DFT results

At the DFT (PBEsol) level, Sc₂VAsO₈ in Amm2 (+2.25% biaxial strain in the (001) plane, other dimensions held) (remark: doubtful: two programs disagree under PBEsol) shows an energy relative to the unstrained structure of 8.516 meV atom⁻¹. At the SG4 level, ordered CuInSe₁.₇₅S₀.₂₅ in Imm2 (-3.6% uniaxial strain along [010], other dimensions held) shows an energy relative to the unstrained structure of 10.49 meV atom⁻¹ and a uniaxial tensile stress (negative in compression) of -3.903 GPa. According to DFT (PBEsol), SrPtF₆ in Fm3̄m (+4.5% biaxial strain in the (001) plane) has an energy relative to the unstrained structure of 27.32 meV atom⁻¹ and an average in-plane stress (σxx + σyy)/2 (tensile > 0) of 4.251 GPa. According to PET-OMAD-S (machine-learned potential), YCuSnS₃ in P2₁/m (-1.5% biaxial strain in the (001) plane) has an energy relative to the unstrained structure of 2.548 meV atom⁻¹ and an average in-plane stress (σxx + σyy)/2 (tensile > 0) of -1.369 GPa. At the r2SCAN meta-GGA level, Li6PO5Br in F-43m (+1% biaxial strain in the (001) plane) shows an energy relative to the unstrained structure of 0.627 meV atom⁻¹ and an average in-plane stress (σxx + σyy)/2 (tensile > 0) of 1.171 GPa. At the MACE-MPA-0 (machine-learned potential) level, Mn₃Pt in P4̄m2 (+4.5% biaxial strain in the (100) plane, other dimensions held) (remark: doubtful) shows an energy relative to the unstrained structure of 46.35 meV atom⁻¹ and an average in-plane stress (σxx + σyy)/2 (tensile > 0) of 11.07 GPa. According to r²SCAN+D3(BJ), Hf3PtS2Se6 in P2/m (-0.5% uniaxial strain along [010]) has an energy relative to the unstrained structure of 0.280 meV atom⁻¹ and a uniaxial tensile stress (negative in compression) of -0.697 GPa. At the PET-OMat-S (machine-learned potential) level, Sc4CoCu2Ga in R-3m (+2.4% biaxial strain in the (10-10) plane, other dimensions held) shows an energy relative to the unstrained structure of 12.12 meV atom⁻¹ and an average in-plane stress (σxx + σyy)/2 (tensile > 0) of 4.493 GPa.